## thermal ALD of PtSi on Si-terminated PtSi(011) (axes b < a < c) from Pt(CH3)3Cp, then SiHCl3, then H2, doses: 10 Pa for 2 s then 100 Pa for 10 s then 100 Pa for 10 s, with 5 s purges
a mean-field microkinetic model on r²SCAN+rVV10//rev-vdW-DF2 (worse than guessing on published processes) results
remark: this model missed its lab check; the model has no sink for the precursor's carbon, so any that stays limits growth; saturation is unsure, as dense layers rebuild the surface; self-limited growth, off the film's composition, with solid C favoured; not yet steady
net Pt atom uptake per ALD cycle at 400 °C: 0.72 atoms/nm²
net Si atom uptake per ALD cycle at 400 °C: 0.011 atoms/nm²